DFT results

TiRuIr2O8 [Cmm2], -1.6% [010] uniaxial strain
functional: SevenNet-0 (machine-learned potential)
ΔE vs. the undeformed cell: 2.667 meV per atom
uniaxial tensile stress (negative in compression): -4.929 GPa

scrutinyite-type SnO2, ε_biax = -2% in the (010) plane
functional: PET-MAD-S 1.6 (machine-learned potential)
ΔE vs. the undeformed cell: 10.04 meV per atom
average of the two in-plane principal stresses (tension taken as positive): -6.702 GPa

Fe2CoNi2 [R-3m], biaxially strained by +1.5% in the (0001) plane, cell otherwise fixed
functional: MEAM (force field)
ΔE vs. the undeformed cell: 6.794 meV per atom
average of the two in-plane principal stresses (tension taken as positive): 6.134 GPa

cristobalite-type BAsO4, ε_biax = -3% in the (001) plane
functional: PBE+D3(BJ)
ΔE vs. the undeformed cell: 3.934 meV per atom
average of the two in-plane principal stresses (tension taken as positive): -1.877 GPa

AlGa2SbAs2 [P3m1], +3% biaxial strain in the (10-10) plane
functional: PW91
remark: doubtful: it includes the strain energy of another functional's geometry
ΔE vs. the undeformed cell: 0.870 meV per atom

D022 TaAl3 [I4/mmm], -1% [110] uniaxial strain
functional: EAM (force field)
ΔE vs. the undeformed cell: 0.762 meV per atom
uniaxial tensile stress (negative in compression): -1.486 GPa

19H-SiC [P3m1], ε_biax = +0.5% in the (10-10) plane
functional: Tersoff (force field)
ΔE vs. the undeformed cell: 0.899 meV per atom
average of the two in-plane principal stresses (tension taken as positive): 2.828 GPa

Cs2Ge2Br3I3 [Cm], ε_biax = -2.4% in the (001) plane
functional: PET-OMat-S (machine-learned potential)
ΔE vs. the undeformed cell: 3.535 meV per atom
average of the two in-plane principal stresses (tension taken as positive): -0.569 GPa

CoGe [R-3m], ε_biax = -0.5% in the (11-20) plane
functional: PET-OMat-S (machine-learned potential)
ΔE vs. the undeformed cell: 0.398 meV per atom
average of the two in-plane principal stresses (tension taken as positive): -0.980 GPa

LuAlO3 [R3m], -1% biaxial strain in the (0001) plane
functional: PET-OMat-S (machine-learned potential)
ΔE vs. the undeformed cell: 1.839 meV per atom
average of the two in-plane principal stresses (tension taken as positive): -2.602 GPa

ordered Ge0.5Si2.5N4 [Pm], -2.25% [001] uniaxial strain
functional: PET-MAD-S 1.6 (machine-learned potential)
ΔE vs. the undeformed cell: 4.906 meV per atom
uniaxial tensile stress (negative in compression): -6.479 GPa

MoFeNi2 [Pmmm], ε_biax = +1% in the (001) plane
functional: MACE-MPA-0 (machine-learned potential)
ΔE vs. the undeformed cell: 2.762 meV per atom
average of the two in-plane principal stresses (tension taken as positive): 3.572 GPa

Hf3ZrN4 [C2/m], -2% biaxial strain in the (010) plane
functional: MACE-MPA-0 (machine-learned potential)
ΔE vs. the undeformed cell: 14.47 meV per atom
average of the two in-plane principal stresses (tension taken as positive): -10.21 GPa

Hf2Nb2CN3 [Pm], ε_biax = +1.5% in the (001) plane
functional: PET-OMat-S (machine-learned potential)
ΔE vs. the undeformed cell: 7.699 meV per atom
average of the two in-plane principal stresses (tension taken as positive): 7.046 GPa

zinc-blende CdS [F-43m], -0.5% biaxial strain in the (110) plane
functional: PBEsol
ΔE vs. the undeformed cell: 0.488 meV per atom
average of the two in-plane principal stresses (tension taken as positive): -0.448 GPa

HfTiGe2Si2 [C2], ε_biax = +1.2% in the (001) plane
functional: MACE-MPA-0 (machine-learned potential)
ΔE vs. the undeformed cell: 3.690 meV per atom
average of the two in-plane principal stresses (tension taken as positive): 3.001 GPa